Q: What does LAK on r²SCAN geometries give for an O atom (bonded to 3 In and 1 Zn; 2.73 Å from the defect) at an O vacancy (charge +2; the missing O was bonded to 2 In and 2 Zn; nearest metals Zn at 2.2 Å, In at 2.4 Å, In at 2.4 Å, Ga at 3.0 Å and Zn at 3.5 Å) in glassy InGaZnO4 (remark: such values missed their lab check; a learned potential made the glass; includes a lasting rearrangement of the glass)?
A: The C_Q(¹⁷O) is 4.24 MHz.